Computed values

Task: estimate the AM05 result for SnGe (F-43m) (at 1.5 GPa).
Answer: density of states at the Fermi level 0.037 states/eV per atom

Task: estimate the r2SCAN result for A15 Mo3Pt (Pm-3n).
Answer: density of states at the Fermi level 0.827 states/eV per atom